Computed values

bare Si(111), with adatoms and rest atoms (2×2), C atom (bonded to 2 H, C and S) of intact adsorbed EtSH, coverage 0.65 per nm²
functional: r2SCAN ΔSCF on r2SCAN+rVV10 geometries
remark: not checked against measurements; the real surface's full reconstruction is left out; at best metastable, as a reacted form is lower
initial-state part of the C 1s shift (relative to C bonded to 2 H, C and S in gaseous EtSH): 1.58 eV

α-cristobalite SiO₂(101) surface with 2.4 OSi(CH3)3 and 2.4 OH groups per nm², C atom (in a molecule with no bond to the surface; bonded to 2 O and C) of intact adsorbed EtCOOH, surface coverage 0.61 nm⁻²
functional: r2SCAN ΔSCF on r2SCAN+rVV10 geometries
remark: not checked against measurements; one of several forms of this termination; at best metastable, as a reacted form is lower
initial-state part of the C 1s shift (relative to C bonded to 2 O and C in gaseous EtCOOH): 0.11 eV

adsorbate-free hexagonal La₂O₃(0001), C atom (bonded to O and 2 C, and to O of the surface) of intact adsorbed hexafluoroacetylacetone (enol), surface coverage 0.83 nm⁻²
functional: r2SCAN ΔSCF on r2SCAN+rVV10 geometries
remark: not checked against measurements
initial-state part of the C 1s shift (relative to C bonded to O and 2 C in gaseous Hhfac, 1.23, 1.43 and 1.54 Å from its heavy neighbours): -0.25 eV

1 ML H(fcc)/Ru(0001), C atom (in a molecule with no bond to the surface; bonded to N and 2 C) of intact adsorbed aniline, surface coverage 0.99 nm⁻²
functional: r2SCAN ΔSCF on r2SCAN+rVV10 geometries
remark: not checked against measurements
initial-state part of the C 1s shift (relative to C bonded to N and 2 C in gaseous aniline, after adding the adsorbate-free surface's work function): 0.79 eV

clean Mo(110), C atom (bonded to H, 2 C and Ru; one of 3 alike) of intact adsorbed (benzene)(1,3-cyclohexadiene)ruthenium, surface coverage 0.89 nm⁻²
functional: r2SCAN ΔSCF on r2SCAN+rVV10 geometries
remark: not checked against measurements; partly dissociated, with a bond stretched by over 18%
initial-state part of the C 1s shift (relative to C bonded to H, 2 C and Ru in gaseous Ru(C6H6)(chd), a weighted mean over 8 such atoms, after adding the adsorbate-free surface's work function): 1.73 eV

clean Ge(100)-p(2×2) surface with asymmetric dimers, C atom (in C9H17N2Zr; bonded to H, 2 C and Zr; one of 5 alike) of the adsorbed product of the step ZrCp(NMe2)3 → Zr(C5H5)(NMe2)2* + NMe2*, surface coverage 0.78 nm⁻²
functional: r2SCAN ΔSCF on r2SCAN+rVV10 geometries
remark: not checked against measurements; the product may have lower forms
initial-state part of the C 1s shift (relative to C bonded to H, 2 C and Zr in gaseous ZrCp(NMe2)3): 1.64 eV

bare cubic TaN(100), distorted, C atom (bonded to 3 H and N; one of 8 alike) of intact adsorbed Hf(NMe2)4, coverage 0.65 per nm²
functional: r2SCAN ΔSCF on r2SCAN+rVV10 geometries
remark: not checked against measurements; the thin slab distorts; the surface is metastable, as it has a lower form; the slab is probably too thin, so it may be 0.4 eV off
initial-state part of the C 1s shift (relative to C bonded to 3 H and N in gaseous Hf(NMe2)4, a mean over 8 such atoms, after adding the adsorbate-free surface's work function): 0.92 eV

TiN(111) with a full NH adlayer extending the nitrogen sublattice, C atom (in C5H5Mg; bonded to H, 2 C and Mg; one of 5 alike) of the adsorbed product of the step N-H* + MgCp2 → N-Mg(C5H5)* + CpH, surface coverage 1.08 nm⁻²
functional: r2SCAN ΔSCF on r2SCAN+rVV10 geometries
remark: not checked against measurements; an idealized termination; the product may have lower forms
initial-state part of the C 1s shift (relative to C bonded to H, 2 C and Mg in gaseous MgCp2, after adding the adsorbate-free surface's work function): -1.06 eV

hydroxylated bixbyite In2O3(111), with 3.4 bridging OH per nm², C atom (in C5HF6O2; bonded to 3 F and C; C-F 1.33 to 1.37 Å, C-C 1.54 Å) of reacted hexafluoroacetylacetone (enol) (split into C5HF6O2 (on In) and H (on O)), coverage 0.56 per nm²
functional: r2SCAN ΔSCF on r2SCAN+rVV10 geometries
remark: not checked against measurements; other products may be lower
initial-state part of the C 1s shift (relative to C bonded to 3 F and C in gaseous Hhfac, 1.32, 1.34, 1.35 and 1.54 Å from its heavy neighbours): -0.46 eV

dimerized (100) surface of Si₀.₅Ge₀.₅ with (2×1) periodicity and one hydrogen atom adsorbed on each dimer atom, C atom (in C2H2; bonded to H and C, and to Si of the surface) of reacted C2H2 (inserted into a surface Ge-Si bond), surface coverage 0.82 nm⁻²
functional: r2SCAN ΔSCF on r2SCAN+rVV10 geometries
remark: not checked against measurements; one random arrangement of the alloy; other products may be lower
ΔEB^IS(C 1s) with respect to C bound to H and C in gaseous C₂H₂: 0.34 eV

bare Pt(111), C atom (in C9H15Pt; bonded to 3 H and Pt; 5.7 Å above the adsorbate-free surface's top heavy atom) of the adsorbed product of the step Pt(MeCp)Me3 → C9H15Pt* + H* (Pt(MeCp)Me3 dissociates at a C-H bond of the ring's methyl), coverage 0.94 per nm²
functional: r2SCAN ΔSCF on r2SCAN+rVV10 geometries
remark: not checked against measurements; the program warned about the relaxation's electronic state; the product may have lower forms
initial-state part of the C 1s shift (relative to C bonded to 3 H and Pt in gaseous Pt(MeCp)Me3, after adding the adsorbate-free surface's work function): 2.19 eV